DFT results

compound & symmetry & system & functional & remark & minimum eigenvalue of ΔP$_{ij}$ = P$_{ij}$(saddle) − ⟨P$_{ij}$(ground state)⟩, averaged over orientations, P being the elastic dipole tensor (positive for expansion) [eV] & ΔP$_2$ (ΔP$_1$ ≤ ΔP$_2$ ≤ ΔP$_3$), principal values of the saddle-point elastic dipole minus the orientation-averaged ground-state dipole, positive = expansive [eV] & maximum eigenvalue of the elastic dipole difference P$_{saddle}$ − ⟨P$_{gs}$⟩, with ⟨ ⟩ the average over orientations (positive = expansive) [eV] \\
\hline
alpha-quartz germania & - & diffusion of interstitial Cl, path: the lowest for long-range travel along one line, charge +1 & HSE06 & not checked against measurements & -1.4 & 3.5 & 5.4 \\
BN & F-43m & Hf migration by the vacancy mechanism, path: the lowest for long-range travel, on B's site, paired with a vacancy of B, charge -2 & r²SCAN & not checked against measurements & -23.5 & 5.9 & 26.1 \\
disilicon dinitride oxide (Si$_2$N$_2$O) & No. 36 & diffusion of interstitial Sb, path: the lowest for long-range travel along one line, charge -1 & DD-r²SCAN & a rival form or path lies close; not checked against measurements & -2.6 & 4.5 & 19.6 \\
magnesia (MgO) & - & diffusion of interstitial Be, path: the lowest for long-range travel, charge +2 & PBEsol & not checked against measurements & -6.2 & 3.7 & 16.9 \\
zircon (ZrSiO$_4$) & - & diffusion of interstitial K, path: the lowest for long-range travel along one line, charge +1 & HSE06 & not checked against measurements & -2.1 & 1.2 & 3.6 \\
cubic Y2O3 & Ia-3 & Cl migration by the interstitial mechanism, path: the lowest for long-range travel, charge +1 & HSE06 & a rival form or path lies close; not checked against measurements & -6.6 & -2.1 & 3.9 \\
wurtzite beryllia & - & diffusion of interstitial Ca, path: the lowest for long-range travel within one plane, charge +2 & HSE06 & depends on the cell's size; not checked against measurements & -9.2 & -7.2 & 15.9 \\
CaF2 & Fm-3m & Ni migration by the vacancy mechanism, path: the lowest for long-range travel, on Ca's site, paired with a vacancy of Ca, charge -2 & PBEsol & a rival form or path lies close; the supercell may bias an open shell's anisotropy; not checked against measurements & -2.0 & 7.1 & 13.5 \\